vacuum-separated HfO2 (010) slab containing 6 cation layers and constructed from the monoclinic structure (space group P21/c), adsorbate density 2 HF/26 Å² on each face; HSE06 on r²SCAN+rVV10 geometries (remark: not checked against measurements); surface energy (mean of both faces, relative to the crystal and free HF at 0 K) -0.8 J/m2; energy relative to the bulk monoclinic (P21/c) phase and free HF at 0 K -232.8 meV per cation; energy change from the bare film (per HF taken up, negative if favorable) -1.875 eV
vacuum-separated ZrO2 (-111) slab containing 5 cation layers and constructed from the monoclinic structure (space group P21/c), bare 1×2 slab; r²SCAN+rVV10 (remark: not checked against measurements); surface energy (mean of both faces) 1.4 J/m2; energy relative to the bulk monoclinic (P21/c) phase 377.3 meV per cation; magnitude of the difference between its faces' vacuum levels 0.00 eV
a free-standing (001) film of 6 cation layers cut from polar orthorhombic (Pca21) Hf0.5Zr0.5O2, polar axis c, Hf and Zr in alternate planes, at +1.5% biaxial strain, with 1 × (OH⁻ added on the positive face and H⁺ added on the negative face) per 27 Å² cell; one-shot HSE06 on r²SCAN+rVV10 orbitals and geometries (remark: not checked against measurements); surface energy (mean of both faces, relative to the equally strained crystal and free H2O at 0 K) 1.2 J/m2; energy relative to the bulk monoclinic (P21/c) phase without strain and free H2O at 0 K 428.3 meV per cation; energy of the equally strained crystal that it was cut from relative to the bulk monoclinic (P21/c) phase without strain 88.9 meV per cation
titanium monosilicide (TiSi) (Pnma, no. 62), (110) slab, outer planes as cut: Si/Ti/Ti/Si at depths of 0.0/0.4/0.9/1.3 Å, axes: 6.5 × 3.6 × 5.0 Å; r²SCAN+rVV10//rev-vdW-DF2 (remark: not checked against measurements); surface energy 2.2 J/m2
unsupported (001) thin film of I41/amd anatase TiO2 with a thickness of 6 metal-atom layers, peroxo groups on both faces, from 2 extra O on each per 57 Å², 2×2 cell; PBEsol on r²SCAN+rVV10 geometries (remark: not checked against measurements); surface energy (mean of both faces, relative to the crystal and free O2 at 0 K) 1.0 J/m2; energy change from the bare film (per O added as a peroxide, taking up O2, negative if favorable) -0.120 eV; magnitude of the difference between its faces' vacuum levels 0.01 eV
free-standing rock-salt (Fm-3m) MgO(100) slab with 8 cation layers, 2×2 lateral supercell (A = 35 Å²), top and bottom surfaces each carrying 5 H2O; LDA on r²SCAN+rVV10 geometries (remark: the same calculation in r2SCAN+rVV10 missed its lab check); surface energy (mean of both faces, relative to the crystal and free H2O at 0 K) -1.7 J/m2; energy change from the bare film (per H2O taken up, negative if favorable) -1.277 eV
iridium monosilicide (IrSi) (Pnma, no. 62), (111) slab, outer planes as cut: Si/Ir/Si2/Ir at depths of 0.0/0.2/0.3/0.5 Å, axes: 5.6 × 3.3 × 6.3 Å; RPBE//rev-vdW-DF2 (remark: not checked against measurements); surface energy (at mid-range chemical potentials) 1.5 J/m2
freestanding 4-cation-layer (100) slab cleaved from bulk C2/m β-Ga2O3, bare slab, Miller indices for a 12.2 × 3.0 × 5.8 Å cell; r²SCAN+rVV10 (remark: not checked against measurements); surface energy (mean of both faces) 0.9 J/m2; energy relative to the bulk β (C2/m) phase 243.5 meV per cation; magnitude of the difference between its faces' vacuum levels 0.01 eV